Computed values

cubic Li6ZnF8 [Fm-3m] by DFT-r2SCAN => r2SCAN gap without the coupling 6.95 eV